First-principles data

PET-OMAD-S (machine-learned potential) predicts that Ga2AlPAs2 (space group P3m1) has an E_form of -0.38 eV per atom.
DFT (PBEsol) predicts that ordered CdS0.8Se0.2 (space group I-4m2) has an E_form of -0.61 eV per atom.
vdW-DF-cx gives In4GeTe7 (space group P-3m1) (remark: doubtful: it includes the strain energy of another functional's geometry) an E_form of -0.21 eV per atom.
SevenNet-0 (machine-learned potential) predicts that ordered Sc0.5In0.5N (space group C2/m) has an E_form of -0.85 eV per atom.